Simulation summary

formula; space group; method; lowest ω_opt(Γ) (< 0 if imaginary) [cm⁻¹]
potassium hexabromoiridate(IV); C2/m; SevenNet-0 (machine-learned potential); 11.73
calcium palladium platinum germanide CaPdPtGe₂; P4/nmm; PBEsol; 48.53
barium nickel germanide BaNiGe; P4/nmm; PBEsol; 49.51
scandium niobium carbide ScNbC₂; P6₃/mmc; PBEsol; 142.6
Ba2VO4; I4/mmm; SevenNet-l3i5 (machine-learned potential); 83.51
CsRbAuCl; R3m; PET-OMAD-S (machine-learned potential); 44.95
LaZr₈ intermetallic; I4/mmm; PET-OMAD-S (machine-learned potential); 65.53
calcium tin sulfide CaSn₂S₃; I4/mmm; PBEsol; 53.91
Pt₃SeS₅; Cm; rVV10; 77.68
CaMgAgGa; F-43m; PBEsol; 80.40
Hg5Se2Te3; I-4m2; PBEsol; 15.77
LaAg₄Al₂ intermetallic; I4/mmm; MACE-MPA-0 (machine-learned potential); 19.09
radium calcium antimonide RaCa₂Sb₂; P-3m1; N12; 58.03
Ti₃Co₂ intermetallic; P4/mmm; MEAM (force field); 77.20
strontium indium germanide Sr₃In₄Ge₂; C2/m; PET-OMAD-S (machine-learned potential); 48.44
zirconium indium carbide Zr₃InC; C2/m; PBEsol; 92.25